Calculations on MnAs2O6 (space group P-31m) with LDA+U yield a magnetization M of 0.56 μB/atom.
Calculations on alpha-NaVO2 (on the lattice of NaCrO2) with DFT-PBEsol yield a magnetization M of 0.50 μB/atom.
With DFT (LDA), we obtain for B20 manganese monosilicide (-0.75% biaxial strain in the (001) plane) a magnetization M of 0.34 μB/atom. Measurements on unstrained MnSi (P213) find a saturation moment per atom of 0.2 μB (below Curie temperature).
With DFT-PBEsol, we obtain for Bi2FeAlO6 (space group R3) (-1.5% uniaxial strain along [0001], other dimensions held) (remark: not the ground state) a magnetization M of 0.50 μB/atom.
Calculations on Pr2CN2O2 (space group P-3m1) with DFT-PBEsol yield a magnetization M of 0.57 μB/atom.
Calculations on Fe3C (iron carbide) (space group Pnma) with DFT-PBE yield a magnetization M of 1.14 μB/atom. Measurements on it find a saturation moment per atom of 1.2 μB (cementite, 291 K, average per Fe atom at 18 C).
With DFT-PBEsol, we obtain for Co3Cu3Sn2 (space group Pmm2) (-2.25% uniaxial strain along [010], other dimensions held) a magnetization M of 0.23 μB/atom.
With PBE+U, we obtain for Eu4IrCd (space group F-43m) a magnetization M of 4.83 μB/atom.
With DFT (r2SCAN), we obtain for MnPb3Se2Te2 (space group Pm) (remark: not the ground state) a magnetization M of 0.62 μB/atom.
With revPBE, we obtain for Nb2WVO8 (space group C2/m) (remark: not the ground state) a magnetization M of 0.19 μB/atom.
Calculations on Bi2RuVO6 (space group P4/mmm) with DFT (r2SCAN) (remark: doubtful) yield a magnetization M of 0.07 μB/atom.
Calculations on VNbSe4 (space group P-6m2) with rev-vdW-DF2 yield a magnetization M of 0.15 μB/atom.
Calculations on TaVS5 (space group Amm2) (on the lattice of TaNbS5) with DFT-PBEsol yield a magnetization M of 0.08 μB/atom.
Calculations on MnBr2 (manganese bromide) (space group C2/m) (+0.8% biaxial strain in the (001) plane) with r2SCAN+rVV10 yield a magnetization M of 0.00 μB/atom.
With DFT (r2SCAN), we obtain for Mg3Mn3B4O12 (space group R3) a magnetization M of 0.23 μB/atom.
With PBE+U, we obtain for EuGe4Si2 (space group Cmcm) a magnetization M of 1.02 μB/atom.